HSEsol run on LiMgAlSi3As6 in P21 finished: theoretical band gap = 1.63 eV
HSE run on Cd2SeS in P2_13 finished: theoretical band gap = 1.11 eV
HSE run on Ba2Ge in Fm-3m finished: theoretical band gap = 0.35 eV
HSE run on Mg3In28CrN32 in P3m1 finished: theoretical band gap = 1.07 eV
HSE run on MgBe2Te3 in Cmc2_1 finished: theoretical band gap = 3.14 eV
HSE run on TbHoIn2O6 in Pmc2_1 (remark: 4f levels left out) finished: theoretical band gap = 4.23 eV
HSE run on Li2MgC3 in P-4n2 finished: theoretical band gap = 2.19 eV
HSEsol run on Mg17Zn5Ga2Se24 in Pm finished: theoretical band gap = 1.04 eV
r²SCAN run on Ni7Ge3 in C2/m finished: theoretical band gap = 0.00 eV
GW (G0W0 from r²SCAN) run on Zn8(NH2)3(OH)2F11 in P1, start: r²SCAN finished: theoretical band gap = 6.63 eV
r²SCAN run on Gd2Mn2O7 in Fd-3m finished: theoretical band gap = 1.54 eV
HSE run on RbNaLi6Si8O20 in C2/m finished: theoretical band gap = 6.05 eV